Calculated properties

| compound | space group | system | method | remark | result |
|---|---|---|---|---|---|
| monoclinic Ga1 In1 O4 Zn1 | P2/m | Ag(Ga), cation-ordered cell, M = 0 μB at charge 0, M = 1 μB at charge -1 | HSE06 + one-dimensional multiphonon theory | such values missed their lab check badly, and real capture can be far faster | direct non-radiative multiphonon capture cross-section for electrons at 300 K, defect initially in charge state 0 5.6e-16 cm²; direct non-radiative multiphonon capture cross-section for electrons at 150 K, defect initially in charge state 0 5.8e-16 cm²; direct non-radiative multiphonon capture cross-section for electrons at 450 K, defect initially in charge state 0 6e-16 cm²; direct multiphonon electron capture coefficient at 300 K for the defect in charge state 0 1.3e-08 cm³/s; activation energy of the electron capture cross-section near 300 K, charge state 0 0.00 eV |
| diamond cubic Si | Fd-3m | interstitial Ir, net spin 1 μB at charge 0 and 0 μB at charge -1 | HSE06 + one-dimensional multiphonon theory | such values missed their lab check badly, and real capture can be far faster | direct non-radiative multiphonon capture cross-section for electrons at 300 K, defect initially in charge state 0 4.2e-18 cm²; direct non-radiative multiphonon capture cross-section for electrons at 150 K, defect initially in charge state 0 3.7e-20 cm²; direct non-radiative multiphonon capture cross-section for electrons at 450 K, defect initially in charge state 0 3.9e-17 cm²; direct multiphonon electron capture coefficient at 300 K for the defect in charge state 0 8.8e-11 cm³/s; activation energy of the electron capture cross-section near 300 K, charge state 0 0.16 eV |
| Ge-I | - | N(Ge), total magnetic moment 1 μB for q = 0 and 0 μB for q = -1, metastable configuration at q = 0 | HSE06 + one-dimensional multiphonon theory | from an extrapolated curve; such values missed their lab check badly, and real capture can be far faster | hole capture cross-section σp at 300 K via direct multiphonon emission, defect charge q = -1 before capture 6.9e-14 cm²; hole capture cross-section σp at 150 K via direct multiphonon emission, defect charge q = -1 before capture 1.8e-13 cm²; hole capture cross-section σp at 450 K via direct multiphonon emission, defect charge q = -1 before capture 4e-14 cm²; nonradiative hole capture coefficient at 300 K, direct multiphonon emission, for a centre initially in charge state -1 1.3e-06 cm³/s; thermal activation energy of σp near 300 K, hole capture by the defect in charge state -1 -0.04 eV |
| zinc-blende GaAs | F4̄3m | Vac(As)-Si(Ga) complex, net magnetization 0 μB (q = 0), 1 μB (q = -1) | r2SCAN + one-dimensional multiphonon theory with HSE06 coupling | the same atoms are lower as another defect; one vibration describes it poorly; such values missed their lab check badly, and real capture can be far faster | direct non-radiative multiphonon capture cross-section for electrons at 300 K, defect initially in charge state 0 1.1e-16 cm² |
| monoclinic HfO2 | P21/c | F on O's site next to a vacancy of O, on the O site with 4 Hf neighbours at a mean 2.20 Å and the O site with 3 Hf neighbours at a mean 2.08 Å, net spin 0 μB at charge +1 and 1 μB at charge 0 | HISS + one-dimensional multiphonon theory with HSE06 coupling | near or past the s-wave limit, so it only shows fast capture; such values missed their lab check badly, and real capture can be far faster | direct non-radiative multiphonon capture cross-section for electrons at 300 K, defect initially in charge state +1 2.1e-13 cm² |
| 4H-SiC | P6₃mc | Nᵢ-Hᵢ complex, net magnetization 1 μB (q = +1), 0 μB (q = 0) | HSE06 + one-dimensional multiphonon theory | such values missed their lab check badly, and real capture can be far faster | hole capture cross-section σp at 300 K via direct multiphonon emission, defect charge q = 0 before capture 2.7e-15 cm²; hole capture cross-section σp at 150 K via direct multiphonon emission, defect charge q = 0 before capture 3.8e-15 cm²; hole capture cross-section σp at 450 K via direct multiphonon emission, defect charge q = 0 before capture 2.1e-15 cm²; nonradiative hole capture coefficient at 300 K, direct multiphonon emission, for a centre initially in charge state 0 2.4e-08 cm³/s; thermal activation energy of σp near 300 K, hole capture by the defect in charge state 0 -0.01 eV |
| alpha-quartz SiO₂ | - | Oᵢ-Hᵢ complex, total magnetic moment 1 μB for q = 0 and 0 μB for q = -1, metastable configuration at q = -1 | r2SCAN + one-dimensional multiphonon theory with HSE06 coupling | from an extrapolated curve; other routes probably dominate; near or past the s-wave limit, so it only shows fast capture; depends on where the coupling is taken; such values missed their lab check badly, and real capture can be far faster | hole capture cross-section σp at 300 K via direct multiphonon emission, defect charge q = -1 before capture 3.8e-14 cm² |
| beta-Si3N4 | P63/m | B on Si's site, net spin 1 μB at charge 0 and 0 μB at charge -1 | HSE06 + one-dimensional multiphonon theory | from an extrapolated curve; near or past the s-wave limit, so it only shows fast capture; such values missed their lab check badly, and real capture can be far faster | hole capture cross-section σp at 300 K via direct multiphonon emission, defect charge q = -1 before capture 3.3e-13 cm²; hole capture cross-section σp at 150 K via direct multiphonon emission, defect charge q = -1 before capture 6.8e-13 cm²; hole capture cross-section σp at 450 K via direct multiphonon emission, defect charge q = -1 before capture 2.2e-13 cm²; nonradiative hole capture coefficient at 300 K, direct multiphonon emission, for a centre initially in charge state -1 3.9e-06 cm³/s; thermal activation energy of σp near 300 K, hole capture by the defect in charge state -1 -0.03 eV |
| wurtzite GaN | P6₃mc | Vac(Ga)-Mn(Ga) complex, net magnetization 5 μB (q = 0), 4 μB (q = -1) | HISS + one-dimensional multiphonon theory with HSE06 coupling | the spin is unsure; from an extrapolated curve; other routes probably dominate; such values missed their lab check badly, and real capture can be far faster | hole capture cross-section σp at 300 K via direct multiphonon emission, defect charge q = -1 before capture 1.7e-18 cm² |
| α-Al₂O₃ | - | Cr(Al), net magnetization 4 μB (q = -1), 5 μB (q = -2) | HSE06 + one-dimensional multiphonon theory | other routes probably dominate; such values missed their lab check badly, and real capture can be far faster | direct non-radiative multiphonon capture cross-section for electrons at 300 K, defect initially in charge state -1 3.7e-24 cm²; direct non-radiative multiphonon capture cross-section for electrons at 450 K, defect initially in charge state -1 1.4e-22 cm²; direct multiphonon electron capture coefficient at 300 K for the defect in charge state -1 7e-17 cm³/s; activation energy of the electron capture cross-section near 300 K, charge state -1 0.26 eV |
| monoclinic Ga₂O₃ | - | As(O), O site, CN = 3 (Ga), d_avg = 1.91 Å, M = 1 μB (q = +2), 0 μB (q = +1), metastable at q = +1 | HSE06 + one-dimensional multiphonon theory | one charge is never the lowest (negative U); other routes probably dominate; depends on where the coupling is taken; such values missed their lab check badly, and real capture can be far faster | direct non-radiative multiphonon capture cross-section for electrons at 300 K, defect initially in charge state +2 1.2e-16 cm²; direct non-radiative multiphonon capture cross-section for electrons at 150 K, defect initially in charge state +2 6.5e-17 cm²; direct non-radiative multiphonon capture cross-section for electrons at 450 K, defect initially in charge state +2 2.1e-16 cm²; direct multiphonon electron capture coefficient at 300 K for the defect in charge state +2 2.6e-09 cm³/s; activation energy of the electron capture cross-section near 300 K, charge state +2 0.04 eV |
| wurtzite AlN | P6₃mc | Zn(Al), net magnetization 2 μB (q = +1), 1 μB (q = 0) | HSE06 + one-dimensional multiphonon theory | such values missed their lab check badly, and real capture can be far faster | hole capture cross-section σp at 300 K via direct multiphonon emission, defect charge q = 0 before capture 3.8e-17 cm²; hole capture cross-section σp at 150 K via direct multiphonon emission, defect charge q = 0 before capture 4.1e-17 cm²; hole capture cross-section σp at 450 K via direct multiphonon emission, defect charge q = 0 before capture 4.2e-17 cm²; nonradiative hole capture coefficient at 300 K, direct multiphonon emission, for a centre initially in charge state 0 3.5e-10 cm³/s; thermal activation energy of σp near 300 K, hole capture by the defect in charge state 0 0.00 eV |
| bixbyite In2O3 | Ia-3 | Cu on In's site, on the In site with 6 O neighbours at a mean 2.18 Å, net spin 2 μB at charge 0 and 1 μB at charge -1, in a metastable form at charge -1 | r2SCAN + one-dimensional multiphonon theory with HSE06 coupling | one charge would lose its carrier to a band; the host also self-traps holes; from an extrapolated curve; other routes probably dominate; such values missed their lab check badly, and real capture can be far faster | hole capture cross-section σp at 300 K via direct multiphonon emission, defect charge q = -1 before capture 3.6e-17 cm² |
| cubic B1 N1 | F4̄3m | O(N), net magnetization 1 μB (q = 0), 0 μB (q = -1) | HISS + one-dimensional multiphonon theory with HSE06 coupling | one charge is never the lowest (negative U); such values missed their lab check badly, and real capture can be far faster | direct non-radiative multiphonon capture cross-section for electrons at 300 K, defect initially in charge state 0 3e-17 cm² |
| cubic InP | F4̄3m | Au(In), net magnetization 1 μB (q = -1), 0 μB (q = -2) | HSE06 + one-dimensional multiphonon theory | other routes probably dominate; such values missed their lab check badly, and real capture can be far faster | direct non-radiative multiphonon capture cross-section for electrons at 300 K, defect initially in charge state -1 9.8e-20 cm²; direct non-radiative multiphonon capture cross-section for electrons at 150 K, defect initially in charge state -1 2.5e-21 cm²; direct non-radiative multiphonon capture cross-section for electrons at 450 K, defect initially in charge state -1 7.4e-19 cm²; direct multiphonon electron capture coefficient at 300 K for the defect in charge state -1 4e-12 cm³/s; activation energy of the electron capture cross-section near 300 K, charge state -1 0.14 eV |
| zinc-blende SiGe | F-43m | Co on Si's site, an ordered alloy, net spin 2 μB at charge -1 and 3 μB at charge -2 | HSE06 + one-dimensional multiphonon theory | other routes probably dominate; such values missed their lab check badly, and real capture can be far faster | direct non-radiative multiphonon capture cross-section for electrons at 300 K, defect initially in charge state -1 1.5e-22 cm²; direct non-radiative multiphonon capture cross-section for electrons at 450 K, defect initially in charge state -1 7.3e-21 cm²; direct multiphonon electron capture coefficient at 300 K for the defect in charge state -1 3.1e-15 cm³/s; activation energy of the electron capture cross-section near 300 K, charge state -1 0.27 eV |
| monoclinic ZrO₂ | P2₁/c | Ca(Zr), net magnetization 0 μB (q = 0), 1 μB (q = -1) | HSE06 + one-dimensional multiphonon theory | one charge is never the lowest (negative U); the carrier changes its orbital on the way; one vibration describes it poorly; from an extrapolated curve; such values missed their lab check badly, and real capture can be far faster | direct non-radiative multiphonon capture cross-section for electrons at 300 K, defect initially in charge state 0 5.7e-16 cm²; direct non-radiative multiphonon capture cross-section for electrons at 150 K, defect initially in charge state 0 6.9e-16 cm²; direct non-radiative multiphonon capture cross-section for electrons at 450 K, defect initially in charge state 0 5.4e-16 cm²; direct multiphonon electron capture coefficient at 300 K for the defect in charge state 0 3.8e-09 cm³/s; activation energy of the electron capture cross-section near 300 K, charge state 0 0.00 eV |
| monoclinic ordered Hf₀.₅Zr₀.₅O₂ | Pc | W(Hf), net magnetization 0 μB (q = +2), 1 μB (q = +1) | HISS + one-dimensional multiphonon theory with HSE06 coupling | from an extrapolated curve; other routes probably dominate; such values missed their lab check badly, and real capture can be far faster | direct non-radiative multiphonon capture cross-section for electrons at 300 K, defect initially in charge state +2 1.7e-23 cm² |